Simulation summary

When ordered Zn0.75Cd0.25O (space group #221) is calculated with PBEsol, the D(E) averaged from about 0.4 eV below to about 0.4 eV above E_F is 0.071 states/eV per atom, the G_VRH is 59.51 GPa, the Young's modulus (Voigt–Reuss–Hill average) is 160.1 GPa, the highest Gamma-point phonon wavenumber of the calculated cell is 528.2 cm-1, the Voigt-Reuss-Hill Poisson ratio ν_VRH is 0.345 and the polycrystalline longitudinal elastic wave velocity v_l is 5.887 km/s.

We ran PET-OMat-S (machine-learned potential) on Al2NbRu4Ti (space group #166) and found that its lowest q = 0 optical phonon frequency ν_opt (minus sign if imaginary) is 129.2 cm-1.

We ran PET-OMat-S (machine-learned potential) on Br2Cs2I4Sn (space group #44) and found that its V/N is 46 Å³/atom.

We ran r2SCAN on Al2C2Ti3V (space group #156) and found that its lattice parameter along the a axis is 3.008 Å and its unit-cell parameter c is 13.58 Å.

Experiment gives CdO (Fm-3m) a = 4.7 Å and a density of 8.15 g/cm³ (293 K, crystalline). We ran r2SCAN on CdO (space group #225) and found that its lattice parameter along the a axis is 4.724 Å, its mass per unit volume is 8.091 g/cc, its average distance from each atom to its closest neighbor is 2.362 Å and its separation of the closest pair of atoms is 2.362 Å.

We ran r²SCAN+D3(BJ) on a two-dimensional crystal of 4H-GaSe (2 layers) and found that its cleavage energy E_cl is 0.3 J m-2.

We ran r2SCAN on the (11-20) AuCuSn2 surface (space group #187) (8.5 Å film) and found that its vacuum work function is 4.5 eV.

We ran EAM (force field) on FeCu (space group P4/mmm) (remark: doubtful: the cell and its end members may not have kept one structure) and found that its mixing enthalpy (reference states: Fe and Cu, both in space group Fm-3m) is 8.550 meV/atom.

We ran LDA on Te_Sb (site 3 of 6) in Al3GaIn2Sb6 (space group #8) (5.56% Te) and found that its calculated largest eigenvalue gap in the neighborhood of the Fermi level is 0.427 eV and its calculated HOMO-LUMO gap is 0.000 eV.

We ran r2SCAN on the (1 0 0) ordered GaP0.4As0.6 surface (space group #44) (5.9 Å film) and found that its average distance from each atom to its closest neighbor is 2.379 Å, its film thickness (nucleus to nucleus) is 4.516 Å and its separation of the closest pair of atoms is 2.321 Å.

When the (1 0 0) CuLiO2 surface (space group #12) (7.5 Å film) is calculated with HSEsol, the calculated lowest direct band-gap energy E_dir is 2.536 eV.

We ran optB88-vdW on Li_Ta (next to 4 Nb and 4 Ta) in ordered Ta0.75Nb0.25 (space group #225) (1 in 24) (remark: doubtful: it includes the strain energy of another functional's geometry) and found that its ΔE_sub is 1.4 eV.

When the (11-20) Al2InN3 surface (space group #156) (9.8 Å film) is calculated with PBE, the IP is 5.2 eV.

We ran PBE on the (1 0 0) GaIn2P3 surface (space group #119) (4.0 Å film) and found that its calculated band gap is 1.6 eV.

When N_i^{0} in β-Ge3N4 (28-atom cell) is calculated with PBEsol, the largest displacement of a host atom is 0.842 Å.

We ran SevenNet-l3i5 (machine-learned potential) on the (0 1 0) ordered In0.8Al0.2Sb surface (space group #8) (9.1 Å film) and found that its surface formation energy is 0.3 J m-2.

When HgZnS2 (space group P3m1) is calculated with PBEsol, the V/N is 22 Å³/atom.

When the (11-20) N2TaW surface (space group #187) (7.3 Å film) is calculated with PBEsol, the D(E) averaged from about 0.2 eV below to about 0.2 eV above E_F is 0.444 states/eV per atom.

We ran LDA on a sheet of 1T-HfS2 (space group P-3m1) (2 layers) and found that its conduction band minimum below the vacuum level is 5.5 eV.

We ran PBE+D3(BJ) on the (1 1 0) Cl6CsKSn surface (space group #216) (7.4 Å film) (remark: doubtful: it includes the strain energy of another functional's geometry) and found that its surface formation energy is 0.2 J m-2.

When the (1 0 0) AgAu2Pt3 surface (space group #5) (4.6 Å film) is calculated with MACE-MPA-0 (machine-learned potential), the surface formation energy is 1.0 J m-2.

We ran PBE on the (11-20) surface of EuCuO2 (space group R-3m) (3.7 Å film) and found that its net spin moment is 1.5 μB per atom.

When a sheet of WVS4 (space group C2/m) (1 layer) is calculated with optB88-vdW (remark: doubtful: it includes the strain energy of another functional's geometry), the formation energy from the elements is -1.0 eV atom⁻¹.

As measured, ZnS (F-43m) has a band gap of 3.6 eV (β, 0 K). We ran PBEsol+D3 on zinc-blende ZnS (space group F-43m) and found that its calculated band gap is 2.4 eV.

When the (1 0 0) ordered Ga0.4Al0.6P0.4As0.6 surface (space group #44) (8.0 Å film) is calculated with PBEsol, the conduction band minimum below the vacuum level is 4.3 eV.

When the (110) surface of Ni2AuSn (space group Fm-3m) (8.6 Å film) is calculated with PBE, the D(E) averaged from about 0.2 eV below to about 0.2 eV above E_F is 0.627 states/eV per atom.

We ran PBE on the (110) surface of tetragonal zircon BiVO4 (space group I41/amd) (7.8 Å film) and found that its average distance from each atom to its closest neighbor is 1.833 Å, its film thickness (nucleus to nucleus) is 7.112 Å and its separation of the closest pair of atoms is 1.683 Å.

When the (1 1 0) B2 CoTi surface (6.3 Å film) is calculated with vdW-DF, the net spin moment is 0.0 μB per atom.

We ran PBE on the (0 1 0) AuCuSn8 surface (space group #21) (17.7 Å film) and found that its vacuum work function is 4.0 eV.

We ran LDA on the (1 0 0) Au5Li2 surface (space group #12) (14.0 Å film) and found that its D(E) averaged from about 0.2 eV below to about 0.2 eV above E_F is 0.277 states/eV per atom.

When V_I^{0} (site 1 of 4) in I2Pb (space group #186) (36-atom cell, Pb-rich) is calculated with PBE+D3(BJ), the E_form is 1.3 eV.

We ran r2SCAN on Nb_Ti (site 1 of 3) in CHfN3Ti3 (space group #160) (under +4.5% of biaxial strain in the (0001) plane, 1 in 12) and found that its D(E) averaged from about 0.4 eV below to about 0.4 eV above E_F is 0.358 states/eV per atom.